DFT results

HSE06 gives an Au dopant on a Cu site (Au_Cu) (4-fold site) in magnesium copper oxide (MgCu5O8) (space group I-4m2, #119) (1 in 10) (remark: not the ground state; doubtful: the cells may be in different spin or electronic states, so their differences needn't come from the stated change) a net spin magnetization integrated over the cell of 16 μB. SG4 gives a Hf dopant on a Sr site (Hf_Sr) in Ba-Sr-In compound Ba3Sr2In4 (space group P-3m1, #164) (1 in 8) (remark: doubtful: it includes the strain energy of another functional's geometry) a ΔE_sub of 1.66 eV. PBEsol gives a (010)-oriented surface of V-Rh compound V2Rh3 (space group Immm, #71) (5.4 Å film) (remark: doubtful: the cells may differ in a second way, such as a distortion that only some of them made, so their differences needn't come from the stated change) a maximum local spin moment of 1.442 μB. r2SCAN+rVV10 predicts that Mg substituting for Ag in TiAg2Al9 (space group P4/mmm) (1 in 8) has a density of states N(E) averaged over approximately EF ± 0.4 eV of 0.386 states/eV per atom. AM05 gives a neutral Ga vacancy (V_Ga) (site 3 of 3) in Al2Ga3N4P (space group Cm, #8) (30-atom cell) a net spin magnetization integrated over the cell of 0.999 μB. TM predicts that Hf2VSi2Ge (space group Cmmm) has a density of states N(E) averaged over approximately EF ± 0.4 eV of 0.707 states/eV per atom. TPSS predicts that a neutral Pt vacancy (V_Pt) (4-fold site) in rubidium platinum selenide (RbPt2Se3) (space group R-3m, #166) (24-atom cell, from the pure elements) (remark: doubtful: it includes the strain energy of another functional's geometry) has an energy of formation of 1.45 eV. HSE06 gives Se substituting for Te (site 1 of 2) in YAgTe2O8 (space group I-4) (1 in 8) a calculated largest Eg near the Fermi energy of 2.443 eV and a calculated energy gap between occupied and unoccupied states of 2.443 eV. r2SCAN gives a (101)-oriented surface of Ta-Pt compound TaPt (space group P4/mmm, #123) (9.2 Å film) a density of states N(E) averaged over approximately EF ± 0.2 eV of 0.733 states/eV per atom. r2SCAN predicts that indium sulfide (In5S7) (space group C2/m, #12) has a density of states N(E) averaged over approximately EF ± 0.4 eV of 0.146 states/eV per atom. r2SCAN gives a (001)-oriented surface of gallium antimonide (GaSb) (space group P4_2/mnm, #136) (4.3 Å film) a calculated smallest direct gap of 1.621 eV. When bulk GaSb (zinc blende, F-43m) is measured, the band gap is 0.73 eV (300 K, direct). HSE03 predicts that a neutral Ge interstitial in La3AgAl3Ge2 (space group P31m) (27-atom cell) has a density of states N(E) averaged over approximately EF ± 0.4 eV of 0.353 states/eV per atom. r2SCAN gives the neutral Ne interstitial (Ne_i) in scandium palladium germanide (Sc5Pd4Ge6) (space group C2/m, #12) (30-atom cell) a largest displacement of a host atom of 0.466 Å. HSE06 predicts that a neutral B interstitial in ScHf2Al9 (space group P4/mmm) (24-atom cell) has a density of states N(E) averaged over approximately EF ± 0.4 eV of 0.306 states/eV per atom. r2SCAN gives an In dopant on a Ge site (In_Ge) in GeSb2Ti5 (space group C2/c, #15) (1 in 4) a ΔE_sub of 1.59 eV. HSE06 predicts that a neutral C interstitial in AuAg5Te8 (space group I-4) (28-atom cell, from the pure elements) (remark: doubtful: it includes the strain energy of another functional's geometry) has an energy of formation of 4.11 eV.